Li3P (space group P63/mmc) was studied in AMSET without the carriers' screening of phonons (r2SCAN's bands fitted to HSE06's, with spin-orbit coupling), where its POP share of the total electron scattering rate at 600 K (pure crystal) equals 98 %, its ratio of the maximum n-type power factor along the best axis to the worst-axis power factor at the same carrier concentration (AMSET, 600 K) equals 1.5, its peak n-type thermoelectric power factor S²σ at 600 K along the most favorable axis, from AMSET equals 10.3 μW/(cm K²), its electron conductivity σn at 600 K (10¹⁹ electrons/cm³, AMSET) equals 71 S/cm and its μe (n = 10¹⁹ cm⁻³, 600 K, AMSET) equals 44 cm²/(V s).
BaCaSn (space group Pnma) was studied in r²SCAN, where its κL along a at 300 K (BTE, r2SCAN) equals 1.50 W/m·K, its b-axis lattice thermal conductivity at 300 K from the Boltzmann transport equation with r2SCAN equals 1.78 W/m·K, its lattice contribution to the c-axis thermal conductivity at 300 K from Boltzmann transport theory at the r2SCAN level equals 1.50 W/m·K, its MFP below which phonons contribute 50% of κ_lat at 300 K (r²SCAN, BTE) equals 25.8 nm, its isotope-pure κph at T = 300 K, averaged over directions (BTE, r2SCAN) equals 1.62 W/m·K and its four-phonon contribution to the total scattering rate of heat-carrying phonons at 300 K (BTE, r2SCAN) equals 10.7 %.
Within Boltzmann equation in PBEsol, Zr3AuS (space group Cmcm) (temperature: 300) is found to have an average fractional linewidth Γ/ω at T = 300 K from the phonon BTE with PBEsol force constants of 1.10 % and a ratio of off-diagonal to total phonon thermal conductivity at 300 K in a PBEsol BTE calculation of 3.35 %.
Sc4TaRu5 (space group P4/mmm) was studied in Eliashberg theory (on r2SCAN's linear response, with PBEsol's spin-orbit correction), where its Sommerfeld coefficient γ (r2SCAN, SOC-corrected where applicable) equals 14.07 mJ/(mol K²), its Tc (anisotropic Eliashberg, r2SCAN, any SOC correction included) equals 0.0 K, its electron-phonon coupling constant equals 0.22, its isotropic Eliashberg Tc (r2SCAN, SOC-corrected where applicable) equals 0.0 K, its λ⟨ω²⟩ (r2SCAN, with any SOC correction) equals 108 meV² and its logarithmic average phonon frequency ω_log equals 18.8 meV.
Within HSE, KCuTe2 (space group P21/c) is found to have a theoretical direct band gap of 1.64 eV.
Sr2Ca2As2O (space group I4/mmm) was studied in r²SCAN, where its high-frequency dielectric constant ε∞ (r2SCAN) equals 6.76.
an ordered In0.875Al0.125P(311) slab (space group F-43m) was studied in r2SCAN+rVV10, where its surface energy γ equals 1.07 J/m^2.
Within r2SCAN+rVV10, CuTi4Se8 (space group F-43m) is found to have a volume of 21.4 Å³ per atom.
Within r²SCAN, a Ni2FeSbO6(11-23) slab (space group R3) (remark: may be polar) is found to have a surface energy γ of 1.24 J/m^2.
Within r²SCAN, wurtzite BeSe is found to have a theoretical direct band gap of 4.58 eV. Measurements on BeSe (zincblende, F-43m) find a smallest direct gap of 5.5 eV (direct gap at zone centre).
Rb2CdGeTe4 (space group I-42m) was studied in HSE, where its theoretical electronic band gap equals 1.30 eV.
Sc3Sn7 (space group Cmmm) was studied in r²SCAN, where its volume equals 23.9 Å³ per atom.
Within r2SCAN+rVV10, In6Se7 (space group P21/m) (remark: without scattering by electrons) is found to have a κL along a at 300 K (BTE, r2SCAN) of 0.48 W/m·K, a b-axis lattice thermal conductivity at 300 K from the Boltzmann transport equation with r2SCAN of 0.83 W/m·K, a lattice contribution to the c-axis thermal conductivity at 300 K from Boltzmann transport theory at the r2SCAN level of 0.39 W/m·K, an isotope-pure κph at T = 300 K, averaged over directions (BTE, r2SCAN) of 0.57 W/m·K and a maximum directional lattice thermal conductivity at 300 K from the Boltzmann transport equation with r2SCAN of 0.83 W/m·K.
NaTlO2 (space group R-3m) was studied in G0W0 with the Wannier-Mott model (from r2SCAN) (remark: estimated for the indirect exciton, with the direct one at 1.94 eV, and with the binding by the Wannier-Mott model), where its theoretical optical gap E_opt from G_0W_0 plus the Bethe-Salpeter equation equals 1.83 eV.
PbBeGeO4 (space group P63) was studied in r²SCAN, where its net spin moment equals 0.00 μB per atom.
Within r²SCAN, ScGa (space group Pm-3m) is found to have a net spin moment of 0.00 μB per atom.
Within r2SCAN+rVV10, NaLa3Te4 (space group I4/mmm) is found to have a shear modulus of 26 GPa and a Young's modulus E of 66 GPa.
Within r²SCAN, AlSb is found to have a maximum directional lattice thermal conductivity at 300 K from the Boltzmann transport equation with r2SCAN of 61.50 W/m·K.
BaTa8O14 (space group Pbam) was studied in AMSET without the carriers' screening of phonons (r2SCAN's bands fitted to HSE06's, with spin-orbit coupling), where its ratio of POP to total scattering rate for holes in the pristine crystal at T = 600 K equals 91 %, its ratio of the maximum p-type power factor along the best axis to the worst-axis power factor at the same carrier concentration (AMSET, 600 K) equals 2.1, its p-type PF_max (AMSET, best axis, 600 K) equals 1.9 μW/(cm K²), its σ (p = 10¹⁹ cm⁻³, 600 K, AMSET) equals 1 S/cm and its AMSET carrier mobility at a p-type doping level of 10¹⁹ cm⁻³ and T = 600 K equals 1 cm²/(V s).
Ge3TeSe2 (space group P3m1) was studied in r2SCAN+rVV10, where its maximum directional lattice thermal conductivity at 300 K from the Boltzmann transport equation with r2SCAN equals 2.55 W/m·K.
Mg7NiO8 (space group P4/mmm) was studied in r2SCAN+U, where its bulk elastic modulus equals 171 GPa.
YPt2Au3 (space group P6/mmm) was studied in r²SCAN, where its volume equals 19.3 Å³ per atom.
Ag2Zn7 (space group Cmcm) was studied in r²SCAN, where its crystallographic density Dx equals 8.45 g/cm3, its energy above the lowest-energy combination of other phases equals -2 meV atom⁻¹, its atomization energy per atom equals 1.82 eV/atom and its DOS at the Fermi level equals 0.19 per eV per atom.
Within r2SCAN+rVV10, Ni2In-type Co2Ge is found to have a net spin moment of 0.00 μB per atom.